When ThCr2Si2-type BaRh2As2 [I4/mmm] is calculated with r²SCAN, the αa (300 K) is 19.9 ×10⁻⁶ K⁻¹, the axial thermal expansivity (1/b)(db/dT) at 300 K is 19.9 ×10⁻⁶ K⁻¹ and the c-axis CTE at 300 K is -0.1 ×10⁻⁶ K⁻¹.